Calculated properties

compound	symmetry	system	functional	remark	result	experimental value
Zn2BeSSe2	No. 156	(11-20) face, slab thickness = 7.6 Å	hybrid DFT (HSE06)	-	ionization potential 6.5 eV	-
diindium tritelluride	No. 44	-	PET-OMAD-S (machine-learned potential)	-	formation energy -0.3 eV/atom	In2Te3 (ZnS type, F-43m): formation enthalpy = -199 kJ/mol (298 K)
ZrHfBaCaO6	No. 6	-	SevenNet-0 (machine-learned potential)	doubtful: the cell and its end members may not have kept one structure	energy of mixing from CaBaHf2O6 and CaBaZr2O6 in the Amm2 structure 0.449 meV/atom	-
NiTiGe	No. 62	(001) face, slab thickness = 10.6 Å	DFT-PBE	doubtful: it includes the strain energy of another functional's geometry	surface energy 2.3 J/m2	-
ZrTiO4	P21	(100) surface, 14.5 Å film	DFT (LDA)	-	surface energy 1.6 J/m2	-
Ti2ZrHfO8	No. 3	-	DFT-PBE	-	volume 13 Å³/atom	-
indium monoselenide	-	2D slab	PBE0@PBE	-	computed band gap 3.2 eV	-
h-BN-type magnesia	-	(10-10) face, slab thickness = 18.3 Å	rSCAN	doubtful: it includes the strain energy of another functional's geometry	surface energy 1.2 J/m2	MgO (Fm-3m): mean surface energy = 1 J/m² (298 K, in vacuum)
InGaS3	R32	(10-10) surface, 3.7 Å film	vdW-DF-cx	-	electron affinity 4.3 eV	-
wurtzite HgTe	P63mc	(10-10) surface, 4.0 Å film	hybrid DFT (HSE06)	-	computed smallest direct gap 1.626 eV	bulk HgTe (zincblende, F-43m): band gap = 0.0 eV (298 K, zero-gap, direct)
Ta5MoC6	C2/m	(100) surface, 14.1 Å film	PET-OMat-S (machine-learned potential)	-	surface energy 2.7 J/m2	-
ZrCs2PAs	No. 71	(010) face, slab thickness = 5.3 Å	RPBE	-	work function 2.4 eV	-